First-principles data

Formula & Symmetry & Method & Result \\
\hline
KBH4 & P42/nmc & DFT (r2SCAN) & computed minimum direct energy gap 6.569 eV \\
monoclinic Al$_3$GaS$_4$Se$_2$ & Cm & DFT (r2SCAN) & hole effective mass (harmonic mean over directions) 1.969 m₀; shear modulus (VRH average) 22.61 GPa; Young's modulus (Voigt–Reuss–Hill average) 55.16 GPa; alloy formation enthalpy from the I41md parent compounds Ga$_2$S$_2$Se and Al$_2$S$_2$Se 1.328 meV atom⁻¹; ν (Hill average) 0.220; v$_L$ (polycrystal) 4.619 km s⁻¹ \\